Au3CuSn4 in P-3m1, In substituting for Sn (next to 3 Au and 3 Cu), 1 in 16 by PBE+D3(BJ) (remark: doubtful: it includes the strain energy of another functional's geometry) → energy of substitution -0.09 eV